Calculated properties

According to r²SCAN+rVV10, amorphous GeTeSe (atomic ratio Ge:Te:Se = 25:15:60) (remark: a learned potential made the glass) has a harmonic specific heat at 100 K of 0.205 kJ/(kg K), a harmonic specific heat at 150 K of 0.243 kJ/(kg K), a harmonic specific heat at 200 K of 0.263 kJ/(kg K), a harmonic specific heat at 250 K of 0.273 kJ/(kg K), a harmonic specific heat at 300 K of 0.279 kJ/(kg K) and a harmonic specific heat at 400 K of 0.286 kJ/(kg K).
According to r²SCAN+rVV10, amorphous Si61B39 oxynitride with 23% N (remark: a learned potential made the glass) has a harmonic specific heat at 500 K of 1.05 kJ/(kg K) and a harmonic specific heat at 600 K of 1.13 kJ/(kg K).
At the r²SCAN+rVV10 level, amorphous Ta61Bi29Al10 oxide (remark: a learned potential made the glass) shows a harmonic specific heat at 500 K of 0.331 kJ/(kg K) and a harmonic specific heat at 600 K of 0.343 kJ/(kg K).
At the r²SCAN+rVV10 level, amorphous La–Zr–Ta–O (13.9 at.% La, 10.2 at.% Zr, 9.9 at.% Ta and 66 at.% O) (remark: a learned potential made the glass) shows a harmonic specific heat at 100 K of 0.152 kJ/(kg K), a harmonic specific heat at 150 K of 0.223 kJ/(kg K), a harmonic specific heat at 200 K of 0.275 kJ/(kg K), a harmonic specific heat at 250 K of 0.314 kJ/(kg K), a harmonic specific heat at 300 K of 0.341 kJ/(kg K) and a harmonic specific heat at 400 K of 0.375 kJ/(kg K).
At the r²SCAN+rVV10 level, amorphous Si40Al31Hf29 oxynitride with 39% N (remark: a learned potential made the glass) shows a harmonic specific heat at 100 K of 0.144 kJ/(kg K), a harmonic specific heat at 150 K of 0.234 kJ/(kg K), a harmonic specific heat at 200 K of 0.312 kJ/(kg K), a harmonic specific heat at 250 K of 0.377 kJ/(kg K), a harmonic specific heat at 300 K of 0.429 kJ/(kg K) and a harmonic specific heat at 400 K of 0.504 kJ/(kg K).
According to r²SCAN+rVV10, amorphous SiCN:H (13 at.% Si, 63 at.% C, 6 at.% N and 18 at.% H, 2.643 g/cm3) (remark: a learned potential made the glass; the glass is under strong stress) has a harmonic specific heat at 100 K of 0.142 kJ/(kg K), a harmonic specific heat at 150 K of 0.294 kJ/(kg K), a harmonic specific heat at 200 K of 0.457 kJ/(kg K), a harmonic specific heat at 250 K of 0.617 kJ/(kg K), a harmonic specific heat at 300 K of 0.769 kJ/(kg K) and a harmonic specific heat at 400 K of 1.03 kJ/(kg K).
At the r²SCAN+rVV10 level, amorphous La–Nb–Si–Bi–O (18 at.% La, 6.8 at.% Nb, 6.1 at.% Si, 5 at.% Bi and 64 at.% O) (remark: a learned potential made the glass) shows a harmonic specific heat at 100 K of 0.174 kJ/(kg K), a harmonic specific heat at 150 K of 0.244 kJ/(kg K), a harmonic specific heat at 200 K of 0.294 kJ/(kg K), a harmonic specific heat at 250 K of 0.331 kJ/(kg K), a harmonic specific heat at 300 K of 0.358 kJ/(kg K) and a harmonic specific heat at 400 K of 0.394 kJ/(kg K).
According to r²SCAN+rVV10, amorphous Hf–Zr–Y–O (15.1 at.% Hf, 13.7 at.% Zr, 5.5 at.% Y and 65.8 at.% O) (remark: a learned potential made the glass) has a harmonic specific heat at 500 K of 0.409 kJ/(kg K) and a harmonic specific heat at 600 K of 0.422 kJ/(kg K).